Calculated properties

Sc6AlN7 (space group No. 139) by MACE-MPA-0 (machine-learned potential) => enthalpy of formation -1.80 eV atom⁻¹
TiPtCoCu (space group P21/m) by PET-OMat-S (machine-learned potential) => enthalpy of formation -0.43 eV atom⁻¹
Co3NiCu4 (space group No. 42) by PET-OMat-S (machine-learned potential) => enthalpy of formation 0.15 eV atom⁻¹
CoRu3Ni3 (space group Imm2) by PBEsol => enthalpy of formation 0.13 eV atom⁻¹
LuScO2 (space group No. 166) by r2SCAN => enthalpy of formation -3.15 eV atom⁻¹
Co3Ga2Al (space group No. 123) by PBEsol => enthalpy of formation -0.43 eV atom⁻¹
Ta3NbSe3S3 (space group Pm) by PET-OMat-S (machine-learned potential) => enthalpy of formation -0.88 eV atom⁻¹
SrLa2Ir6Si6 (space group Fmmm) by PET-OMAD-S (machine-learned potential) => enthalpy of formation -1.02 eV atom⁻¹
Au4Cu (space group I4/m) by PET-OMat-S (machine-learned potential) => enthalpy of formation -0.02 eV atom⁻¹
Ag2IrF6 (space group No. 162) by LDA (remark: doubtful: it relaxed to a cell whose proportions differ from the given one's by over 8%) => enthalpy of formation -1.35 eV atom⁻¹
Pb2TeS (space group Pmmm) by rev-vdW-DF2 => enthalpy of formation -0.50 eV atom⁻¹
SrNiCu2 (space group R-3m) by MACE-MPA-0 (machine-learned potential) => enthalpy of formation -0.06 eV atom⁻¹
SrZnSn2 (space group No. 11) by HSE06 (remark: doubtful: it includes the strain energy of another functional's geometry) => enthalpy of formation -0.43 eV atom⁻¹
La2Zn3Ag5 (space group No. 5) by PET-OMat-S (machine-learned potential) => enthalpy of formation -0.23 eV atom⁻¹
LaHO2 (space group No. 11) by mBEEF => enthalpy of formation -2.84 eV atom⁻¹
W3SeS5 (space group No. 8) by r²SCAN+D3(BJ) => enthalpy of formation -0.92 eV atom⁻¹
AlBiS2 (space group No. 166) by r²SCAN+SOC (remark: doubtful: it includes the strain energy of another functional's geometry) => enthalpy of formation -0.87 eV atom⁻¹
BaSrCdHg3 (space group No. 160) by r2SCAN => enthalpy of formation -0.41 eV atom⁻¹
CoNi3Ag2Sb8 (space group No. 8) by PBEsol => enthalpy of formation -0.09 eV atom⁻¹
Rh3In (space group Pmmn) by rMS-RPBEl (remark: doubtful: it includes the strain energy of another functional's geometry) => enthalpy of formation -0.13 eV atom⁻¹
Zr4NiS8 (space group No. 12) by PBEsol => enthalpy of formation -1.49 eV atom⁻¹
ScZr2Zn6 (space group No. 191) by HSE06 (remark: doubtful: it includes the strain energy of another functional's geometry) => enthalpy of formation -0.32 eV atom⁻¹
Li4CuCl5 (space group No. 160) by HSE06 => enthalpy of formation -1.70 eV atom⁻¹
Y4RuNi3 (space group P4/mmm) by HSE06 (remark: doubtful: it includes the strain energy of another functional's geometry) => enthalpy of formation -0.42 eV atom⁻¹
MoWPt4Ni3 (space group No. 8) by MACE-MPA-0 (machine-learned potential) => enthalpy of formation -0.25 eV atom⁻¹
Rh5NiAl4 (space group No. 123) by HSE06 (remark: doubtful: it includes the strain energy of another functional's geometry) => enthalpy of formation -1.13 eV atom⁻¹
Th2Tl2Au2SeS5 (space group Amm2) by PBEsol => enthalpy of formation -1.08 eV atom⁻¹
Ti2AgAl3 (space group No. 65) by r2SCAN => enthalpy of formation -0.36 eV atom⁻¹
La4Cu6ZnCdSn8 (space group No. 121) by r2SCAN => enthalpy of formation -0.50 eV atom⁻¹
In3GaAsPSb2 (space group Amm2) by r2SCAN => enthalpy of formation -0.25 eV atom⁻¹
CsLi3Ta2Nb2S12 (space group No. 12) by TM (remark: doubtful: it includes the strain energy of another functional's geometry) => enthalpy of formation -1.03 eV atom⁻¹
RuCu2Al6 (space group No. 164) by HSE06 (remark: doubtful: it includes the strain energy of another functional's geometry) => enthalpy of formation -0.25 eV atom⁻¹